Simulation summary

## CdFrNdPo3 (space group #63), (130) facet
r2SCAN+rVV10 results
remark: 4f levels left out
VBM depth below vacuum: 4.55 eV

## InSe (space group #12), (20-1) facet
r2SCAN+rVV10 results
VBM depth below vacuum: 5.80 eV

## NbO5P (space group #2), (001) facet
r2SCAN meta-GGA results
VBM depth below vacuum: 9.14 eV

## Sr3SiO5 (space group P4/ncc), (100) surface
r2SCAN meta-GGA results
VBM depth below vacuum: 3.57 eV

## CCsN (space group #160), (11-20) facet
r2SCAN meta-GGA results
VBM depth below vacuum: 6.01 eV

## F3LiMn (space group #161), (11-20) facet
r2SCAN+U results
VBM depth below vacuum: 6.48 eV

## CuAu-ordered GaInSb2, (112) facet
r2SCAN+rVV10 results
VBM depth below vacuum: 4.71 eV

## AgAuCs2 (space group #225), (110) facet
r2SCAN meta-GGA results
VBM depth below vacuum: 3.02 eV

## Cs2SrCdI6 (space group P21/c), (100) surface
r2SCAN+rVV10 results
VBM depth below vacuum: 6.07 eV

## CdO3Sr2 (space group #164), (01-12) facet
r2SCAN+rVV10 results
VBM depth below vacuum: 4.07 eV

## Cs2Te (space group #225), (111) facet
r2SCAN+rVV10 results
VBM depth below vacuum: 3.13 eV
observed: Cs2Te (Pnma): ionisation energy = 3.5 eV (photoemission threshold)

## CrSBr (space group P-3m1), (0001) surface
r2SCAN+rVV10 results
VBM depth below vacuum: 5.08 eV

## Rb3AsSe4 (space group Pnma), (010) surface
r2SCAN meta-GGA results
VBM depth below vacuum: 4.09 eV

## HfO4Pb2 (space group #55), (110) facet
r2SCAN+rVV10 results
VBM depth below vacuum: 5.15 eV

## Mn2MoO5 (space group #141), (001) facet
r2SCAN meta-GGA results
VBM depth below vacuum: 4.35 eV

## Sc2S3 (space group C2/m), (131) surface
r2SCAN+rVV10 results
VBM depth below vacuum: 5.90 eV

## C28H30O2N8Se8S4 (space group #2), (01-1) facet
r2SCAN+rVV10 results
VBM depth below vacuum: 5.31 eV

## AlAs2GaSZn (space group #44), (010) facet
r2SCAN meta-GGA results
VBM depth below vacuum: 5.56 eV

## BeMgO4Si (space group #7), (010) facet
r2SCAN meta-GGA results
VBM depth below vacuum: 7.10 eV

## BaCuFeO5Y (space group #129), (112) facet
r2SCAN+U results
VBM depth below vacuum: 5.11 eV

## BiK3Te3 (space group #198), (100) facet
r2SCAN+rVV10 results
VBM depth below vacuum: 4.42 eV

## Al2O5Si (space group #15), (10-1) facet
r2SCAN meta-GGA results
VBM depth below vacuum: 7.28 eV

## Na4Ga2S5 (space group P21/c), (10-2) surface
r2SCAN meta-GGA results
VBM depth below vacuum: 4.43 eV

## AsCaLi (space group #62), (210) facet
r2SCAN meta-GGA results
VBM depth below vacuum: 4.27 eV

## AuBiCeO6Sr (space group #10), (210) facet
r2SCAN meta-GGA results
VBM depth below vacuum: 5.53 eV

## CuMnP (space group #166), (0001) facet
r2SCAN meta-GGA results
VBM depth below vacuum: 4.41 eV

## Ra4Bi2O9 (space group P-1), (02-1) surface
r2SCAN meta-GGA results
VBM depth below vacuum: 3.57 eV

## KO3V (space group #57), (120) facet
r2SCAN+rVV10 results
VBM depth below vacuum: 7.20 eV

## monoclinic TlGaSe2 (space group C2/c), (001) surface
r2SCAN meta-GGA results
VBM depth below vacuum: 5.62 eV

## half-Heusler LiMgBi (space group F-43m), (110) surface
r2SCAN+rVV10 results
VBM depth below vacuum: 4.38 eV

## TeO2 (space group I-42d), (101) surface
r2SCAN+rVV10 results
VBM depth below vacuum: 5.23 eV

## Al3BC3 (space group P63/mmc), (10-10) surface
r2SCAN meta-GGA results
VBM depth below vacuum: 4.82 eV